Simulation summary

HSE06, on the structure from r²SCAN+U run on monoclinic TiCrLaCaO₆ (Pc, monoclinic) finished: high-frequency dielectric constant = 4.95
Ziman's formula (on r²SCAN's electron-phonon coupling, with PBEsol's spin-orbit correction) run on W3B (Cmcm) finished: relative temperature coefficient of the electron-phonon resistivity, d(ln ρ)/dT, at room temperature = 0.368 % per K
hybrid DFT (HSE06) run on monoclinic Co₃RbO₆ (C2/m, monoclinic) finished: calculated direct gap Eg^dir = 2.84 eV, ρ = 4.37 g/cm^3, formation energy ΔEcp relative to the most competing phases = 42 meV/atom
hybrid DFT (HSE06) run on monoclinic Mn₂CaF₁₀ (C2, monoclinic) finished: calculated band-gap energy = 4.05 eV
DFT (r2SCAN) run on δ-TaN, (210) surface plane (remark: perhaps lowered by a distortion) finished: surface energy = 1.50 J/m^2
DFT (r2SCAN) run on AgAl3As2Te2 (P-4m2) finished: ρ = 4.64 g/cm^3, formation energy ΔEcp relative to the most competing phases = 34 meV/atom, E_coh = 3.49 eV per atom
hybrid DFT (HSE06) run on tetragonal ZnHgCa₁₄O₁₆ (P4/mmm, tetragonal) finished: calculated Eg (with SOC) = 2.72 eV, ρ = 4.14 g/cm^3, formation energy ΔEcp relative to the most competing phases = 46 meV/atom
optB88-vdW run on rhombohedral Th₂SI₂ (R-3m, rhombohedral) finished: calculated band-gap energy = 0.00 eV
r²SCAN+rVV10 run on trigonal Bi₂SrO₆ (P-31m, trigonal) finished: magnetic moment per atom = 0.00 μB/atom
DFT (r2SCAN) run on orthorhombic ThCe₂CaN₄ (Cmmm, orthorhombic) finished: ρ = 7.53 g/cm^3, formation energy ΔEcp relative to the most competing phases = 37 meV/atom, E_coh = 6.02 eV per atom, DOS(EF) = 0.64 per eV per atom
DFT (r2SCAN) run on orthorhombic Sc₂GeAs (Cmcm, orthorhombic) finished: lowest principal value of ρe-ph at room temperature from r2SCAN with any correction for spin-orbit interaction = 22.05 μΩ cm
r²SCAN's bands fitted to HSE06's (with spin-orbit coupling) run on rhombohedral GaZnAsS (R3m, rhombohedral) finished: E_CBM − E_VBM of the bands used (HSE06+SOC) = 1.87 eV
r²SCAN0 run on tetragonal GaAg₂BS₄ (I-4, tetragonal) finished: V/N = 18.7 Å^3/atom
PBE0 run on KNd(CO3)2 (Pmn21) finished: formation energy = -2.23 eV per atom
r²SCAN+rVV10 run on orthorhombic FeMn₃Ge₂ (Amm2, orthorhombic) finished: formation energy = -0.11 eV per atom
DFT (r2SCAN) run on monoclinic ZrAg₂Sr₂S₅ (C2/m, monoclinic) finished: bulk modulus B0 = 67 GPa
Boltzmann equation in r²SCAN run on Cu2GaS3 (Cc) finished: mean ratio of phonon line width to phonon frequency at room temperature (DFT-BTE, r2SCAN) = 2.11 %
hybrid DFT (HSE06) run on orthorhombic Bi₂O₃ (Pccn, orthorhombic), wavelength: 589 finished: refractive index n at 589 nm from the HSE06 band structure = 2.18, birefringence at 589 nm from the HSE06 band structure = 0.118
DFT (r2SCAN) run on orthorhombic WTa (Imma, orthorhombic) finished: magnetic moment per atom = 0.00 μB/atom
DFT (r2SCAN) run on HfCuSiAs (P4/nmm), (103) surface finished: surface energy = 1.48 J/m^2
r²SCAN+rVV10 run on hexagonal Al₃AuNb₂ (P6₃/mmc, hexagonal), (11-22) surface plane finished: work function φ = 4.40 eV
r²SCAN+rVV10 run on trigonal Zr₃LiTe₆ (P-3m1, trigonal) finished: modulus of rigidity = 24 GPa, modulus of elasticity = 57 GPa
an optimally tuned hybrid with spin-orbit coupling run on paraelectric Nb₂Bi₂PbO₉ finished: calculated band-gap energy = 2.42 eV; vs experiment: Nb2Bi2PbO9 (Cmc21): optical gap = 2.88 eV
DFT (r2SCAN) run on L10 PdFe, (201) surface plane finished: work function φ = 4.33 eV
perturbation theory (r²SCAN) run on Au2InGaO4 (P-3m1) finished: clamped-ion permittivity ε∞ used for AMSET transport calculations = 6.5
hybrid DFT (HSE06) run on monoclinic Zn₂Ge₂AsP₃ (C2, monoclinic) finished: calculated direct gap Eg^dir = 1.93 eV, calculated Eg (with SOC) = 1.75 eV
DFT (r2SCAN) run on monoclinic PdCuF₄ (C2/m, monoclinic) finished: formation energy = -1.61 eV per atom
r²SCAN+rVV10 run on double perovskite TaInCa₂O₆, (11-3) surface plane finished: surface energy = 1.59 J/m^2
r²SCAN's bands fitted to HSE06's (with spin-orbit coupling) run on tetragonal Cu₂S, temperature: 600, bands: hse06, carriers: electrons, doping: 19 finished: E_CBM − E_VBM of the bands used (HSE06+SOC) = 1.73 eV
DFT (r2SCAN) run on ScTi2O5 (C2/c) finished: T_vis (daylight, 10 nm thick film) = 91 %, plasmonic quality factor −ε1/ε2 at 633 nm = 0.00, optical reflectance for 633 nm light = 10 %, reflectivity difference ΔR between polarisations at λ = 633 nm = 6 points, mean interband contribution to Im ε between 800 and 2500 nm = 7.4, volume-normalized absorption cross-section of a small spherical particle in water, averaged over λ = 700–1350 nm = 13.0 μm² per μm³
r²SCAN+rVV10 run on orthorhombic CdBa₂Te₃ (Pnma, orthorhombic) finished: formation energy = -1.59 eV per atom
r²SCAN with spin-orbit coupling, by independent particles and with the shift to HSE06's gap run on tetragonal CuLaOTe (P4/nmm, tetragonal), gap: HSE06, wavelength: 589, thickness: 500 finished: variation of the optical absorption onset with polarisation (SOC included) = 0.80 eV, maximum theoretical photovoltaic efficiency of a 500 nm thick absorber layer including spin-orbit coupling = 15.1 %, ε∞ (IPA+SOC) = 7.52